DFT results

water-solvated [As(H$_3$SiO$_4$)(OH)$_2$] complex, trigonal pyramidal, singlet, ligand bound by 1 O, protonated at O ×3; ligand, in any protonation state: silicate / ωB97M-V/SMD//B3LYP-D4 with 12 explicit outer waters / combined IAO charge of all outer-sphere H2O molecules: 0.17 e
amorphous SiO2 with 4.1 OH per nm², etch step (*O)2Si(OH)2 + HF(g) → (*O)SiF(OH)2 + *OH (HF breaking the Si-O back bond, with a neighbouring group of the surface as the proton's relay), at a site where one Si atom starts bonded to O at 1.60, O at 1.63, O at 1.64, O at 1.64 Å, 1.45 nm² cell / HSE06-D3(BJ)//r²SCAN+rVV10 (remark: r2SCAN+rVV10 missed its lab check on barriers; one patch of a glass that a learned potential made; one site of one small amorphous model; the surface is metastable, as it has a lower form) / E(TS) − E(adsorbed state): 2.15 eV / E$_{TS}$ relative to the separated reactants: 1.58 eV / transition-state energy relative to the final state, E$_{TS}$ − E$_{FS}$: 2.08 eV
gaseous Si(OEt)2, name: diethoxosilicon / r²SCAN-D4//ωB97X-D3(BJ) (remark: not checked against measurements) / vertical ionization potential: 8.71 eV / adiabatic IE: 8.01 eV
amorphous Ta$_2$O$_5$ with 4.7×10¹⁴ OH/cm², reaction aniline → NHPh* + H* (by N-H scission), 1.27 nm² cell, gas at 10 Pa / transition-state theory on ωB97M-V//r²SCAN+rVV10 (remark: r2SCAN+rVV10 missed its lab check on sticking probabilities; one patch of a glass that a learned potential made; the product can fall back, so it assumes a further step that takes 1 s; the slab has a lower form; with estimated vibrations) / log10 of net reaction events per site per second at 150 °C, disregarding competing reactions: -11.3 / log10 of net reaction events per site per second at 250 °C, disregarding competing reactions: -9.4 / log10 of net reaction events per site per second at 350 °C, disregarding competing reactions: -9.8 / log10 of net reaction events per site per second at 450 °C, disregarding competing reactions: -10.4
solid Zn(ptac)2(CH4O)2 (CH4O has SMILES CO), molecular crystal, space group P-1, 1 formula unit per primitive cell / r²SCAN+rVV10//rev-vdW-DF2 (remark: the same calculation in rev-vdW-DF2 missed its lab check on differences between like compounds) / ΔE$_{sub}$ (static, no vibrations): 207.3 kJ/mol / enthalpy of sublimation at 298 K, estimated as the static sublimation energy minus 2RT: 202.3 kJ/mol
atomic F on unsupported 1L MoSe$_2$, coverage 0.66 per nm² / r²SCAN+rVV10 (remark: not checked against measurements) / binding energy to the surface (negative if bound): -1.58 eV / adsorption energy per half F$_2$ molecule consumed, free F$_2$ as reference: -0.72 eV
homogeneous gas-phase protolytic reaction between GeCl$_4$ and HCOOH producing GeCl$_3$OCHO and HCl / CCSD(T)//ωB97X-D3(BJ) (remark: the same calculation in ωB97M-V missed its lab check on activation energies; its basis overbinds saddles with such heavy atoms, so the barrier is probably too low) / singlet TS enthalpy relative to isolated reactants (T = 298 K): 79.7 kJ/mol
wz-Al$_{0.75}$Sc$_{0.25}$N with a cation-site La concentration of 16.7%, (0001) film at 0% biaxial strain, one quasi-random Al28Sc12La8N48 cell, lowest unconstrained path found for polarization reversal in 48 formula units / HSE06 on r²SCAN+rVV10 geometries (remark: not checked against measurements) / polarisation switching barrier: 22.7 meV per formula unit